Within PBE, Mg3Au (P63/mmc) is found to have a shear modulus G of 29 GPa and an E-modulus of 75 GPa.

Within r2SCAN, WReB (Ima2) is found to have a shear modulus G of 182.5 GPa and an E-modulus of 471 GPa.

Within r2SCAN, MgPd2Ag (I4/mmm) is found to have a shear modulus G of 33 GPa and an E-modulus of 90 GPa.

Within PBE, ReB (Cmcm) is found to have a shear modulus G of 112 GPa and an E-modulus of 303 GPa.

Within r2SCAN+rVV10, Sc2CF2 (R-3m) is found to have a shear modulus G of 41 GPa.

EuNi2Ge2 (I4/mmm) was studied in r2SCAN, where its shear modulus G equals 45 GPa and its E-modulus equals 117 GPa.

Within r2SCAN+rVV10, BiPd2O4 (I41/a) is found to have a shear modulus G of 50 GPa and an E-modulus of 136 GPa.

LiBC (P63/mmc) was studied in r2SCAN+rVV10, where its shear modulus G equals 141.5 GPa and its E-modulus equals 328 GPa.

Within r2SCAN, ScNbN2 (P63/mmc) is found to have a shear modulus G of 203 GPa and an E-modulus of 491 GPa.

ThCm2O5 (R-3m) was studied in r2SCAN, where its shear modulus G equals 62 GPa and its E-modulus equals 164 GPa.

Within r2SCAN, Gd2Hf5B10C3 (Cmmm) is found to have a shear modulus G of 177 GPa and an E-modulus of 417 GPa.

CsTlCd3Te4 (Ima2) was studied in r2SCAN+rVV10, where its shear modulus G equals 7.9 GPa and its E-modulus equals 20.8 GPa.